Computed values

formula  case  functional  result
Al(NMe2)3 adsorbed on bare Ru(0001)  coverage 0.99 per nm², intact  rev-vdW-DF2  shortest interfacial Al-Ru bond, adsorbate Al to substrate Ru 2.59 Å
surface-bound Al(N(CH₃)₂)3 on RuAl(100) with aluminum termination  -  rev-vdW-DF2  nearest-neighbour Al_ads–Ru_surf distance 2.65 Å; shortest Al-Al bond length at the adsorbate/surface interface 2.70 Å; nearest-neighbour N_ads–Al_surf distance 2.01 Å; longest Al–N bond in the adsorbed species 2.01 Å; longest C–N bond in the adsorbed species 1.48 Å